DFT results

formula; system; theory; remark; result
InGaZnO₄ (amorphous); O atom (neighbours Ga at 1.85 Å (which has 4 O), Zn at 2.05 Å (5 O), In at 2.16 Å (5 O), Zn at 2.23 Å (4 O)), defect-free, melt-quenched sample 4, broadened by 1 eV, energy scale aligned to the experimental peak of ZnO; LAK with a full core hole on r2SCAN geometries; "not checked against measurements; a learned potential made the glass"; "O K-edge XAS peak cross-section (1st of 2 peaks) 1.35 Mb; O K-edge XANES peak height (absolute cross section, 2nd of 2 peaks) 0.46 Mb"
amorphous phase of In-Ga-Zn-O with 1:1:2 cation stoichiometry; "O atom (neighbours Zn at 1.95 Å (which has 5 O), Zn at 1.96 Å (4 O), Zn at 2.07 Å (4 O), In at 2.20 Å (4 O); 3.38 Å from the defect) at an O vacancy (charge 0; the missing O was bonded to 2 In and 2 Zn; nearest metals Zn at 1.7 Å, In at 1.7 Å, In at 2.3 Å, Zn at 3.0 Å and Ga at 3.5 Å), spectral broadening 1 eV, measured ZnO peak used as the energy calibration standard"; LAK with a full core hole on r2SCAN geometries; "not checked against measurements; a learned potential made the glass; the structure isn't a minimum in HSE06"; "O K-edge XAS peak cross-section (1st of 3 peaks) 1.28 Mb; O K-edge XANES peak height (absolute cross section, 2nd of 3 peaks) 0.56 Mb; photoabsorption cross-section σ at the 3rd of 3 O K-edge peaks 0.52 Mb"
amorphous In-Ga-Zn oxide (In:Ga:Zn = 5:1:3); "O atom (neighbours Ga at 1.85 Å (which has 4 O), Zn at 1.97 Å (4 O), In at 2.11 Å (5 O), Zn at 2.46 Å (3 O); 3.19 Å from the defect) at an O vacancy (charge 0; the missing O was bonded to 2 In and 2 Zn; nearest metals Zn at 1.7 Å, Zn at 1.8 Å, In at 2.4 Å, In at 2.7 Å and Zn at 2.7 Å), 1 eV broadening, energy scale calibrated to ZnO's measured peak"; r2SCAN with a full core hole; "not checked against measurements; a learned potential made the glass"; peak photoabsorption cross section in the single-peaked O K-edge spectrum 1.20 Mb
amorphous ternary oxide containing indium and gallium in a mole ratio of 1 to 1; mean spectrum of 32 random O atoms, pristine, broadened by 1 eV, energies aligned to the experimental peak of ZnO; r2SCAN with half a core hole; "not checked against measurements; a learned potential made the glass"; "O K-edge XAS peak cross-section (1st of 2 peaks) 0.89 Mb; O K-edge XANES peak height (absolute cross section, 2nd of 2 peaks) 0.93 Mb"
amorphous In-Ga-Zn oxide (In:Ga:Zn = 2:1:2); O atom (neighbours Zn at 1.91 Å (which has 4 O), Zn at 2.08 Å (4 O), In at 2.09 Å (5 O), In at 2.22 Å (5 O)), defect-free, quenched sample 3, 1 eV broadening, energy scale calibrated to ZnO's measured peak; LAK with a full core hole on r2SCAN geometries; "not checked against measurements; a learned potential made the glass"; "O K-edge XAS peak cross-section (1st of 3 peaks) 0.99 Mb; O K-edge XANES peak height (absolute cross section, 2nd of 3 peaks) 0.82 Mb; photoabsorption cross-section σ at the 3rd of 3 O K-edge peaks 0.54 Mb"
amorphous phase of In-Ga-Zn-O with 3:1:2 cation stoichiometry; "O atom (neighbours Ga at 1.86 Å (which has 4 O), Ga at 1.96 Å (4 O), In at 2.27 Å (5 O), In at 2.57 Å (6 O); 2.08 Å from the defect) at an O vacancy (charge 0; the missing O was bonded to 1 In, 2 Ga and 1 Zn; nearest metals In at 1.7 Å, Ga at 2.0 Å, Zn at 2.1 Å, Ga at 2.2 Å and In at 3.7 Å), spectral broadening 1 eV, measured ZnO peak used as the energy calibration standard"; r2SCAN with a full core hole; "not checked against measurements; a learned potential made the glass; it may ionize in a larger cell"; "O K-edge XAS peak cross-section (1st of 3 peaks) 1.13 Mb; O K-edge XANES peak height (absolute cross section, 2nd of 3 peaks) 0.81 Mb; photoabsorption cross-section σ at the 3rd of 3 O K-edge peaks 0.58 Mb"